compound	symmetry	case	theory	remark	result
Sr<sub>2</sub>Zr<sub>3</sub>O<sub>8</sub>	C2/m	Ni at the Zr position, site 4h at 0 0.26 0.5, in the growth that favours it most	r2SCAN with HSE06 band edges	further charges may be stable	formation energy with Fermi level at valence band top (charge +3) -0.78 eV; formation energy with Fermi level at valence band top (charge +2) -0.31 eV; formation energy with Fermi level at valence band top (charge +1) 0.71 eV; formation energy with Fermi level at valence band top (charge 0) 1.59 eV
BiRuO<sub>4</sub>	Pc	-	r²SCAN	-	rms displacement along one axis at 0 K (Bi) 0.033 Å; rms displacement along one axis at 0 K (Ru) 0.031 Å; rms displacement along one axis at 0 K (O) 0.059 Å